Computed values

Compound; Symmetry; Case; Theory; Remark; Result
S substituting for Al at the metastable form of the coincidence interface of NiAl(110) with N-terminated wurtzite AlN(000-1); -; substituting on the most compressed Al site, one solute atom per 0.93 nm², matched at 8:11 surface cells, rotated by 12.4°, AlN strained by 3.7% and -2.7%; r2SCAN; "not checked against measurements; an idealized interface, with no sites tried inside the AlN; the clean interface may be only metastable; the solute relaxes over 1 Å off that site"; segregation energy relative to a substitutional site in bulk NiAl (negative = favorable segregation) -1.09 eV
amorphous phase of In-Ga-Zn-O with 1:1:2 cation stoichiometry; -; "Zn atom (bonded to 4 O; 2.94 Å from the defect) at interstitial H (charge +1; as a hydroxyl; nearest metals Zn at 2.5 Å, Zn at 2.6 Å, In at 2.8 Å, Zn at 2.8 Å and Zn at 2.9 Å)"; LAK on r2SCAN geometries; "such values missed their lab check; a learned potential made the glass"; electric quadrupole interaction constant C_Q(⁶⁷Zn) -17.6 MHz
Cl2 adsorbed on OH-terminated amorphous InGaZnO4 (6.9 OH nm⁻²); -; coverage 0.86 per nm², intact; ωB97M-V//r2SCAN+rVV10; "not checked against measurements; one small patch, and a learned potential made the glass; the surface is metastable, as it has a lower form"; adsorption energy, negative when adsorption is favourable -0.37 eV
H-transfer step from adsorbed CH3CHC(O)CHC to the Ru(0001) surface, CH3CHC(O)CHC* → CH2CHC(O)CHC* + H*; -; -; harmonic transition-state theory on rev-vdW-DF2; this method missed its lab check on barriers; "lg(k_fwd/s⁻¹) at 200 °C 9.4; lg(k_fwd/s⁻¹) at 300 °C 10.0; lg(k_fwd/s⁻¹) at 400 °C 10.5; common logarithm of the rate constant of the back reaction in s⁻¹ per site, at 300 °C and unit coverages 5.4"
a free-standing (111) film of 4 cation layers cut from monoclinic (P21/c) HfO2; -; bare; HSE06 on r2SCAN+rVV10 geometries; "not checked against measurements; the k-mesh can miss a band edge"; "VBM depth below the mean vacuum level of the two faces 7.87 eV; electron affinity averaged over both surfaces 2.17 eV; computed band gap (counting any surface states) 5.70 eV"
borophosphosilicate glass (BPSG) with 3 B and 2 P atoms per 14 Si atoms (Si28B6P4O75 cell); -; one Kr atom, at one cell's bottleneck, in a ring of 5 Si, 2 B and 7 O atoms, centred 2.01 Å from the nearest atom of the undisturbed glass, closest contact Kr to O 2.63 Å, at the transition state; r2SCAN+rVV10; "the glass is a bond-switching model; bonds of the glass change; counted from a lower form of the glass"; "Kr Bader charge 0.02 e; maximum host-atom displacement 2.23 Å; host strain energy 0.99 eV"
gaseous CHCl=CHCl; -; name: (Z)-1,2-dichloroethylene; ωB97M-V without VV10//ωB97X-D3(BJ); -; "permanent electric dipole moment 1.84 D; isotropic static electronic polarizability 8.13 Å³"
α-quartz SiO2; P3221; S on O's site, net spin 1 μB at charge +1 and 0 μB at charge 0; HISS; -; "configuration-coordinate difference ΔQ between the q = +1 and q = 0 equilibrium geometries 1.79 amu^½ Å; maximum atomic displacement between charge states +1 and 0 0.11 Å"
CF2 adsorbed on θ-TaN(0001), with a full layer of NH in the places of the next N; -; coverage 1.12 per nm², intact; vdW-DF2; "an idealized termination; at best metastable, as a reacted form is lower in r2SCAN+rVV10; a bond of the surface opens"; shortest bond length between an C atom of the adsorbate and an N atom of the surface 1.25 Å
gas-phase reaction AlH2(N(CH3)2) → AlH2 + N(CH3)2; -; -; CCSD(T)//PBE0-D3(BJ); not checked against measurements; reaction enthalpy Δ_rH at T = 298 K 403.7 kJ mol⁻¹
clean (100) surface of TiN; -; "MoOCl4 adsorbed on a full inhibitor layer of pyridine (bound by pyridine → C5H4N* + ½ H2; 4.5 per nm²), less one molecule per cell,, 1.78 nm² cell, gas at 10 Pa"; transition-state theory on r2SCAN+rVV10; "not checked against measurements; with estimated vibrations"; log10 θ_eq of the intact molecule at 400 °C, neglecting reactions 0.0
Mn-doped Σ5 (310)[001] symmetric tilt grain boundary in fcc Cu; -; 1.24 solute atoms per nm²; RPBE; the same calculation in r2SCAN missed its lab check; minimum segregation energy over all sites, relative to the most stable bulk Cu site (negative if bound) -0.37 eV